Calculated properties

Ru(0001) (clean surface), reaction [C6H5N]H* + Ru(acac)3 → [C6H5N]Ru(acac)2* + Hacac (Ru(acac)3 = tris(acetylacetonato)ruthenium) at a full inhibitor layer of aniline (bound by aniline → C6H6N* + ½ H2; 1.9 per nm²), 1.57 nm² supercell | r2SCAN+rVV10 (remark: not checked against measurements; the top may be a constrained point on the way into the layer) | ΔETS (vs. separated reactants) -0.32 eV | energy barrier with respect to the adsorbed state 0.74 eV